How well do first-principles methods describe delta-Pd2Al3?

### Lattice constant c
| source | value | notes |
|---|---|---|
| GGA-PBE | 5.2 Å | calculated |
| GGA-PBEsol | 5.164 Å | calculated |
| r²SCAN | 5.167 Å | calculated |
| lab | 5.166 Å | hexagonal, X-ray diffraction |
| lab | 5.161 Å | D5_13 |
| lab | 5.156 Å | Al3Ni2 type, X-ray diffraction |
| lab | 5.167 Å | δ |